First-principles data

According to LC-ωPBE-D3(BJ)/SMD//B3LYP-D4, the aqueous cleavage of the Si-O bond of SiF3-OB(OH)3⁻ (a cluster model of borosilicate glass) by F⁻ (plus 3 explicit H2O, etchant conc. 1 M, proceeding associatively) (remark: this method missed its lab check; continuum solvation is poor at so high a charge) has a ΔG(separated reactants → reactant complex) at 25 °C of 45.6 kJ/mol, a Gibbs free energy of the first transition state (Si-F bond formation) relative to the separated reactants at 25 °C of 50.7 kJ/mol, a ΔG of the first intermediate (adduct) vs. separated reactants at 25 °C of 5.5 kJ/mol, a free energy of the second transition state (formation of the Si–O bond) relative to the isolated reactants at 25 °C of 38.6 kJ/mol, a relative Gibbs energy of the adduct INT2 (25 °C, separated reactants as zero) of 18.6 kJ/mol and a G_rel of the 3rd TS (2 H transfers, T = 25 °C, separated reactants as reference) of 48.7 kJ/mol.
According to PBE0-D3(BJ)/SMD//B3LYP-D4, H2F3⁻-induced splitting of SiF3-OSi(OH)3 (SiO2 model cluster) at its Si–O bond under aqueous conditions (plus 3 explicit H2O, etchant conc. 1 M, proceeding associatively) (remark: this method missed its lab check) has a ΔG(separated reactants → reactant complex) at 25 °C of 1.3 kJ/mol, a Gibbs free energy of the first transition state (Si-F bond formation) relative to the separated reactants at 25 °C of 10.4 kJ/mol, a ΔG of the first intermediate (adduct) vs. separated reactants at 25 °C of -23.2 kJ/mol, a ΔG‡ of TS2 (Si–F bond making with H transfer, 25 °C) measured from the separated reactants of 3.8 kJ/mol, a relative Gibbs energy of the adduct INT2 (25 °C, separated reactants as zero) of -17.9 kJ/mol and a Gibbs energy of the third reaction intermediate (adduct) minus the summed Gibbs energies of the individual reactants at 25 °C of -25.8 kJ/mol.